First-principles data

Crystal, Symmetry, Case, Functional, Remark, Result
Cu2FeI4, I-42m, temperature: 300, HSE06, -, "τ_4ph⁻¹/τ_tot⁻¹ for heat-carrying phonons at T = 300 K (HSE06, Boltzmann equation) 26.3 %; cutoff MFP giving half of the total lattice thermal conductivity at 300 K by the BTE with the HSE06 hybrid functional 44.8 nm"
Ta5Mo4Fe, "P4/mmm, no. 123", -, r2SCAN, the magnetic order is undecided, magnetization M 0.00 μB per atom